Simulation summary

At the PBE level, the (001) facet of strontianite (SrCO3) (Pnma) (12.7 Å film) shows a VBM depth below vacuum of 4.5 eV.
According to HSE06@PBE, an atomically thin sheet of ordered Mg0.5Zn0.5Br2 (C2/m) (2 layers) has a VBM depth below vacuum of 8.0 eV.